Fe1 Ir3 (space group No. 221), Pb at the Fe position (Pb_Fe), site fraction 1/8
functional: r2SCAN
density of electronic states g(E) within roughly 0.4 eV on either side of the Fermi level: 0.889 states/eV per atom
spin polarisation in the vicinity of the Fermi level: 21.83 %
M_tot per cell: 25.36 Bohr magnetons
maximum local spin moment: 3.303 Bohr magnetons

Si1 Sn2 Ti3 Zr3 (space group No. 189)
functional: LDA
density of electronic states g(E) within roughly 0.4 eV on either side of the Fermi level: 0.678 states/eV per atom

L12 NbIr3
functional: r2SCAN+rVV10
density of electronic states g(E) within roughly 0.4 eV on either side of the Fermi level: 0.384 states/eV per atom

Ga2 La5 (space group No. 15)
functional: mBEEF
density of electronic states g(E) within roughly 0.4 eV on either side of the Fermi level: 1.092 states/eV per atom

Rh2InSi (space group P4/mmm)
functional: AM05
density of electronic states g(E) within roughly 0.4 eV on either side of the Fermi level: 0.330 states/eV per atom

Co1 Fe1 Ni3 Pt1 V2 (space group No. 44)
functional: PBEsol
density of electronic states g(E) within roughly 0.4 eV on either side of the Fermi level: 0.977 states/eV per atom
spin polarisation in the vicinity of the Fermi level: -17.33 %
maximum local spin moment: 2.738 Bohr magnetons
enthalpy of mixing ΔH_mix from the I4mm end members V2Fe2PtNi3 and V2Co2PtNi3: -14.91 meV atom⁻¹

Cu2 Ni1 O4 (space group No. 70), Pd at the Ni position (Pd_Ni), site fraction 1/4
functional: HSE06
density of electronic states g(E) within roughly 0.4 eV on either side of the Fermi level: 0.151 states/eV per atom
spin polarisation in the vicinity of the Fermi level: -99.58 %
M_tot per cell: 8 Bohr magnetons
maximum local spin moment: 2.012 Bohr magnetons

Nb1 O4 Sr2 (space group No. 139), neutral vacant O site (Va_O) (next to 1 Nb), 35-atom simulation cell
functional: r2SCAN
density of electronic states g(E) within roughly 0.4 eV on either side of the Fermi level: 0.302 states/eV per atom

Co5 Ge4 Ni2 (space group No. 156), Pt at the Co position (Pt_Co) (next to 7 Co, 6 Ge and 1 Ni), site fraction 1/15
functional: PBEsol
density of electronic states g(E) within roughly 0.4 eV on either side of the Fermi level: 0.883 states/eV per atom
spin polarisation in the vicinity of the Fermi level: -27.57 %
maximum local spin moment: 1.116 Bohr magnetons

Pd7Al (space group Fm-3m), neutral Pd-on-Al antisite, 32-atom cell
functional: PBEsol
density of electronic states g(E) within roughly 0.4 eV on either side of the Fermi level: 1.264 states/eV per atom

Zr2S3 (space group R-3), Hf substituting for Zr (site 2 of 3), 1 in 16
functional: GFN1-xTB (tight binding)
remark: doubtful: it relaxed to a cell whose proportions differ from the given one's by over 8%
density of electronic states g(E) within roughly 0.4 eV on either side of the Fermi level: 2.624 states/eV per atom

CaLaRu2Sn2 (space group P4mm)
functional: OFR2
density of electronic states g(E) within roughly 0.4 eV on either side of the Fermi level: 0.569 states/eV per atom

As2 La2 O2 Pd1 Zn1 (space group No. 115), Se at the As position (Se_As), site fraction 1/8
functional: r2SCAN
density of electronic states g(E) within roughly 0.4 eV on either side of the Fermi level: 0.308 states/eV per atom

Nb5 Te4 (space group No. 87), Mg at the Nb position (Mg_Nb) (7-fold site), site fraction 1/15
functional: vdW-DF2
density of electronic states g(E) within roughly 0.4 eV on either side of the Fermi level: 0.497 states/eV per atom

In2 Mg6 N1 (space group No. 123)
functional: SCAN+rVV10
density of electronic states g(E) within roughly 0.4 eV on either side of the Fermi level: 0.321 states/eV per atom

Ag1 Pd2 Y5 (space group No. 69), neutral vacant Ag site (Va_Ag), 32-atom simulation cell
functional: HISS
density of electronic states g(E) within roughly 0.4 eV on either side of the Fermi level: 0.793 states/eV per atom

B2 Fe5 Si1 (space group No. 140), Ag at the Si position (Ag_Si), site fraction 1/4
functional: HSE06
density of electronic states g(E) within roughly 0.4 eV on either side of the Fermi level: 0.262 states/eV per atom
spin polarisation in the vicinity of the Fermi level: -25.44 %
M_tot per cell: 52.06 Bohr magnetons
maximum local spin moment: 2.916 Bohr magnetons

In2 Sc1 Zr9 (space group No. 123), neutral Sc on the In site (Sc_In), 24-atom simulation cell
functional: rSCAN
density of electronic states g(E) within roughly 0.4 eV on either side of the Fermi level: 1.135 states/eV per atom

Te2 Zr3 (space group No. 139), Se at the Te position (Se_Te), site fraction 1/10
functional: LDA
density of electronic states g(E) within roughly 0.4 eV on either side of the Fermi level: 0.741 states/eV per atom

Au1 Cu1 (space group No. 51), Cd at the Au position (Cd_Au), site fraction 1/16
functional: r2SCAN+SOC
density of electronic states g(E) within roughly 0.4 eV on either side of the Fermi level: 0.284 states/eV per atom

Nb3 Ta1 W5 (space group No. 44)
functional: HSE06
density of electronic states g(E) within roughly 0.4 eV on either side of the Fermi level: 0.555 states/eV per atom
enthalpy of mixing ΔH_mix from the I4/mmm end members Nb4W5 and Ta4W5: 0.170 meV atom⁻¹

Au4 Ba3 Cu2 (space group No. 12), Li at the Cu position (Li_Cu), site fraction 1/6
functional: HSE12s
density of electronic states g(E) within roughly 0.4 eV on either side of the Fermi level: 0.368 states/eV per atom

F1 In2 N1 Sr6 (space group No. 225), Sn at the In position (Sn_In), site fraction 1/8
functional: PBEsol
remark: doubtful
density of electronic states g(E) within roughly 0.4 eV on either side of the Fermi level: 0.613 states/eV per atom

NbWS3Te (space group Pm), neutral Te-on-W antisite, 36-atom cell
functional: rVV10
density of electronic states g(E) within roughly 0.4 eV on either side of the Fermi level: 0.456 states/eV per atom